Task: estimate the r2SCAN with semicore states result for a Zn atom (bonded to 4 O at 1.92 to 2.11 Å) in amorphous In-Zn oxide (In:Zn = 1:1) (defect-free, quenched sample 7) (remark: such values missed their lab check; a learned potential made the glass).
Answer: ⁶⁷Zn quadrupole coupling C_Q (eQV_zz/h) 25.8 MHz

Task: estimate the LAK on r2SCAN geometries result for a Zn atom (bonded to 4 O; 3.91 Å from the defect) at an O vacancy holding two H (charge +2; as one H on metal and a hydroxyl; the missing O was bonded to 1 Ga and 3 Zn; nearest metals Zn at 1.7 Å, Zn at 2.0 Å, Zn at 2.9 Å, Ga at 3.0 Å and Zn at 3.1 Å) in a-Ga-Zn-O (cation ratio Ga:Zn = 1:2) (remark: such values missed their lab check; a learned potential made the glass; includes a lasting rearrangement of the glass).
Answer: ⁶⁷Zn quadrupole coupling C_Q (eQV_zz/h) 17.4 MHz

Task: estimate the LAK on r2SCAN geometries result for a Zn atom (bonded to 4 O; 3.70 Å from the defect) at an O vacancy (charge 0; the missing O was bonded to 2 In, 1 Ga and 1 Zn; nearest metals Ga at 1.6 Å, In at 1.9 Å, Zn at 2.3 Å, In at 2.7 Å and Ga at 3.0 Å) in amorphous indium gallium zinc oxide with an atomic ratio of In:Ga:Zn = 1:1:2 (remark: such values missed their lab check; a learned potential made the glass; includes a lasting rearrangement of the glass).
Answer: ⁶⁷Zn quadrupole coupling C_Q (eQV_zz/h) -15.4 MHz

Q: What does LAK on r2SCAN geometries give for a Zn atom (with a share of the trapped electrons; neighbours O at 1.94 and 1.98 Å; nearest metal Ga at 2.43 Å; 1.22 Å from the defect) at an O vacancy with one H 3.9 Å away (charge -1; as H on metal; the missing O was bonded to 2 Ga and 1 Zn; the metals nearest to the vacant site are Zn at 1.2 Å, Ga at 1.8 Å, Ga at 2.2 Å, Zn at 3.1 Å and Zn at 3.6 Å) in amorphous indium gallium zinc oxide with an atomic ratio of In:Ga:Zn = 1:3:2 (remark: such values missed their lab check; a learned potential made the glass; metals trap two of the electrons, and in HSE06 such forms are almost never as stable as charge +1; includes a lasting rearrangement of the glass)?
A: The ⁶⁷Zn quadrupole coupling C_Q (eQV_zz/h) is 45.7 MHz and the electric field gradient asymmetry parameter is 0.25.

Task: estimate the HSE06 on r2SCAN geometries result for a Zn atom (bonded to 4 O; 3.28 Å from the defect) at an O vacancy holding two H (charge +2; as one H on metal and a hydroxyl; the missing O was bonded to 2 In and 1 Zn; nearest metals In at 1.8 Å, Zn at 2.5 Å, Zn at 2.7 Å, In at 2.8 Å and Zn at 3.2 Å) in amorphous indium gallium zinc oxide with an atomic ratio of In:Ga:Zn = 2:1:2 (remark: such values missed their lab check; a learned potential made the glass; the structure isn't a minimum in HSE06; includes a lasting rearrangement of the glass; the sign means little, as η is near 1).
Answer: ⁶⁷Zn quadrupole coupling C_Q (eQV_zz/h) 11.3 MHz

Task: estimate the HSE06 on r2SCAN geometries result for a Zn atom (bonded to 4 O; 2.51 Å from the defect) at an O vacancy with one H 4.2 Å away (charge -1; as H on metal; the missing O was bonded to 4 Zn; the metals nearest to the vacant site are Zn at 1.5 Å, Zn at 1.7 Å, In at 2.1 Å, Zn at 2.7 Å and Zn at 3.3 Å) in amorphous indium gallium zinc oxide with an atomic ratio of In:Ga:Zn = 1:1:4 (remark: such values missed their lab check; a learned potential made the glass; it may ionize in a larger cell; metals trap two of the electrons, and in HSE06 such forms are almost never as stable as charge +1).
Answer: ⁶⁷Zn quadrupole coupling C_Q (eQV_zz/h) 22.2 MHz

Q: What does LAK on r2SCAN geometries give for a Zn atom (bonded to 4 O; 2.58 Å from the defect) at interstitial H (charge +1; as a hydroxyl; nearest metals Zn at 2.2 Å, Zn at 2.3 Å, Zn at 2.4 Å, Zn at 2.5 Å and Zn at 2.6 Å) in a-In-Zn-O (cation ratio In:Zn = 1:5) (remark: such values missed their lab check; a learned potential made the glass)?
A: The ⁶⁷Zn quadrupole coupling C_Q (eQV_zz/h) is 12.9 MHz.

Task: estimate the HSE06 on r2SCAN geometries result for a Zn atom (bonded to 4 O; 3.01 Å from the defect) at an O vacancy holding one H (charge -1; as H on metal; the missing O was bonded to 1 In, 1 Ga and 1 Zn; nearest metals Zn at 2.2 Å, Ga at 2.2 Å, In at 2.5 Å, Ga at 2.8 Å and Zn at 3.1 Å) in amorphous indium gallium zinc oxide with an atomic ratio of In:Ga:Zn = 1:4:1 (remark: such values missed their lab check; a learned potential made the glass; it may ionize in a larger cell; metals trap two of the electrons, and in HSE06 such forms are almost never as stable as charge +1).
Answer: ⁶⁷Zn quadrupole coupling C_Q (eQV_zz/h) 10.4 MHz

Q: What does HSE06 on r2SCAN geometries give for a Zn atom (neighbours O at 1.97, 1.99 and 2.03 Å; H at 1.56 Å; nearest metal Zn at 2.90 Å; 1.56 Å from the defect) at interstitial H (charge -1; as H on metal; nearest metals Zn at 1.6 Å, Ga at 2.6 Å, Zn at 2.7 Å, Zn at 3.0 Å and Ga at 3.0 Å) in a-Ga-Zn-O (cation ratio Ga:Zn = 1:5) (remark: such values missed their lab check; a learned potential made the glass; usually not the lowest form at this charge; includes a lasting rearrangement of the glass)?
A: The ⁶⁷Zn quadrupole coupling C_Q (eQV_zz/h) is 28.4 MHz and the electric field gradient asymmetry parameter is 0.89.

Task: estimate the r²SCAN result for a Zn atom (bonded to 4 O; 2.83 Å from the defect) at an O vacancy with one H 2.0 Å away (charge -1; as H on metal; the missing O was bonded to 2 Ga and 2 Zn; the metals nearest to the vacant site are Ga at 1.5 Å, Zn at 1.6 Å, Ga at 2.0 Å, Zn at 2.7 Å and Zn at 2.8 Å) in amorphous Ga-Zn oxide (Ga:Zn = 2:1) (remark: such values missed their lab check; a learned potential made the glass; metals trap two of the electrons).
Answer: ⁶⁷Zn quadrupole coupling C_Q (eQV_zz/h) 23.1 MHz and electric field gradient asymmetry parameter 0.38

Q: What does r2SCAN with semicore states give for a Zn atom (bonded to 6 O at 2.08 to 2.46 Å) in amorphous indium gallium zinc oxide with an atomic ratio of In:Ga:Zn = 1:3:6 (pristine, quenched model 6) (remark: such values missed their lab check; a learned potential made the glass)?
A: The ⁶⁷Zn quadrupole coupling C_Q (eQV_zz/h) is -14.1 MHz.

Task: estimate the LAK on r2SCAN geometries result for a Zn atom (neighbours O at 2.03, 2.04, 2.18 and 2.44 Å; H at 1.63 Å; nearest metal Zn at 3.00 Å; 1.63 Å from the defect) at two interstitial H from a split H2 (charge 0; as one H on metal and a hydroxyl; the metals nearest to either H are Zn at 1.6 Å, Zn at 2.3 Å, Zn at 2.4 Å, Zn at 2.4 Å and Zn at 2.6 Å) in a-In-Zn-O (cation ratio In:Zn = 1:3) (remark: such values missed their lab check; a learned potential made the glass).
Answer: ⁶⁷Zn quadrupole coupling C_Q (eQV_zz/h) -26.9 MHz and electric field gradient asymmetry parameter 0.86

Task: estimate the LAK on r2SCAN geometries result for a Zn atom (neighbours O at 1.90, 1.93 and 1.97 Å; H at 1.82 Å; nearest metal Zn at 2.80 Å; 1.82 Å from the defect) at an O vacancy holding two H (charge 0; as two H on metals; the missing O was bonded to 1 In and 3 Zn; nearest metals Zn at 1.8 Å, In at 1.9 Å, Zn at 2.0 Å, Zn at 3.2 Å and Zn at 3.2 Å) in reduced-density amorphous InGaZnO₄ (ρ = 4.75 g cm⁻³) (remark: such values missed their lab check; a learned potential made the glass; includes a lasting rearrangement of the glass).
Answer: ⁶⁷Zn quadrupole coupling C_Q (eQV_zz/h) 24.6 MHz and electric field gradient asymmetry parameter 0.60

Q: What does LAK on r2SCAN geometries give for a Zn atom (bonded to 5 O; 3.65 Å from the defect) at an O vacancy with one H 2.1 Å away (charge -1; as H on metal; the missing O was bonded to 3 Ga; the metals nearest to the vacant site are Ga at 1.5 Å, Ga at 1.7 Å, Ga at 2.5 Å, Ga at 3.5 Å and Zn at 3.5 Å) in amorphous Ga-Zn oxide (Ga:Zn = 5:1) (remark: such values missed their lab check; a learned potential made the glass; metals trap two of the electrons; the sign means little, as η is near 1)?
A: The ⁶⁷Zn quadrupole coupling C_Q (eQV_zz/h) is -21.2 MHz.

Q: What does HSE06 on r2SCAN geometries give for a Zn atom (bonded to 4 O; 2.87 Å from the defect) at interstitial H (charge -1; as H on metal; nearest metals Ga at 1.7 Å, In at 2.2 Å, Ga at 2.8 Å, Zn at 2.9 Å and In at 3.0 Å) in amorphous In-Ga-Zn oxide (In:Ga:Zn = 2:3:1) (remark: such values missed their lab check; a learned potential made the glass; usually not the lowest form at this charge; includes a lasting rearrangement of the glass)?
A: The ⁶⁷Zn quadrupole coupling C_Q (eQV_zz/h) is 17.9 MHz.

Task: estimate the LAK on r2SCAN geometries result for a Zn atom (bonded to 4 O at 1.91 to 2.11 Å) in a-Ga-Zn-O (cation ratio Ga:Zn = 1:1) (pristine, quenched model 5) (remark: such values missed their lab check; a learned potential made the glass).
Answer: ⁶⁷Zn quadrupole coupling C_Q (eQV_zz/h) 33.7 MHz

Q: What does LAK on r2SCAN geometries give for a Zn atom (bonded to 4 O; 2.48 Å from the defect) at an O vacancy holding two H (charge +2; as one H on metal and a hydroxyl; the missing O was bonded to 2 In, 1 Ga and 1 Zn; nearest metals In at 2.2 Å, Zn at 2.2 Å, In at 2.3 Å, Ga at 2.3 Å and In at 3.4 Å) in amorphous In-Ga-Zn oxide (In:Ga:Zn = 5:1:3) (remark: such values missed their lab check; a learned potential made the glass; the sign means little, as η is near 1)?
A: The ⁶⁷Zn quadrupole coupling C_Q (eQV_zz/h) is 28.4 MHz.

Task: estimate the LAK on r2SCAN geometries result for a Zn atom (bonded to 4 O at 1.93 to 2.13 Å) in a-In-Zn-O (cation ratio In:Zn = 2:1) (pristine, quenched model 5) (remark: such values missed their lab check; a learned potential made the glass).
Answer: ⁶⁷Zn quadrupole coupling C_Q (eQV_zz/h) -21.0 MHz

Task: estimate the r2SCAN with semicore states result for a Zn atom (bonded to 4 O at 1.87 to 2.12 Å) in amorphous In-Ga-Zn oxide (In:Ga:Zn = 1:2:1) (defect-free, quenched sample 8) (remark: such values missed their lab check; a learned potential made the glass).
Answer: ⁶⁷Zn quadrupole coupling C_Q (eQV_zz/h) -23.2 MHz

Task: estimate the HSE06 on r2SCAN geometries result for a Zn atom (bonded to 4 O; 2.78 Å from the defect) at interstitial H (charge -1; as H on metal; nearest metals Zn at 1.8 Å, In at 2.0 Å, Zn at 2.8 Å, Zn at 3.0 Å and In at 3.0 Å) in amorphous In-Zn oxide (In:Zn = 1:2) (remark: such values missed their lab check; a learned potential made the glass; usually not the lowest form at this charge).
Answer: ⁶⁷Zn quadrupole coupling C_Q (eQV_zz/h) 16.1 MHz

Q: What does LAK on r2SCAN geometries give for a Zn atom (bonded to 4 O; 3.46 Å from the defect) at an O vacancy holding one H (charge +1; as H on metal; the missing O was bonded to 4 In; nearest metals In at 2.1 Å, In at 2.2 Å, In at 2.4 Å, In at 2.7 Å and Zn at 3.0 Å) in amorphous indium gallium zinc oxide with an atomic ratio of In:Ga:Zn = 2:1:3 (remark: such values missed their lab check; a learned potential made the glass)?
A: The ⁶⁷Zn quadrupole coupling C_Q (eQV_zz/h) is -26.1 MHz.

Task: estimate the r2SCAN with semicore states result for a Zn atom (bonded to 4 O at 1.90 to 2.01 Å) in amorphous indium gallium zinc oxide with an atomic ratio of In:Ga:Zn = 10:1:1 (pristine, quenched model 6) (remark: such values missed their lab check; a learned potential made the glass).
Answer: ⁶⁷Zn quadrupole coupling C_Q (eQV_zz/h) -17.6 MHz

Task: estimate the HSE06 on r2SCAN geometries result for a Zn atom (bonded to 5 O; to 4 O without the defect; 3.49 Å from the defect) at an O vacancy holding one H (charge -1; as H on metal; the missing O was bonded to 1 In, 1 Ga and 2 Zn; nearest metals Ga at 1.5 Å, Zn at 1.9 Å, In at 2.0 Å, Zn at 2.7 Å and Zn at 2.8 Å) in amorphous indium gallium zinc oxide with an atomic ratio of In:Ga:Zn = 5:1:6 (remark: such values missed their lab check; a learned potential made the glass; it may ionize in a larger cell; metals trap two of the electrons, and in HSE06 such forms are almost never as stable as charge +1).
Answer: ⁶⁷Zn quadrupole coupling C_Q (eQV_zz/h) 15.7 MHz

Task: estimate the LAK on r2SCAN geometries result for a Zn atom (bonded to 4 O; 2.29 Å from the defect) at interstitial H (charge -1; as H on metal; nearest metals In at 1.9 Å, In at 2.0 Å, Zn at 2.3 Å, Zn at 2.8 Å and In at 3.2 Å) in amorphous indium gallium zinc oxide with an atomic ratio of In:Ga:Zn = 3:1:2 (remark: such values missed their lab check; a learned potential made the glass; usually not the lowest form at this charge).
Answer: ⁶⁷Zn quadrupole coupling C_Q (eQV_zz/h) 17.6 MHz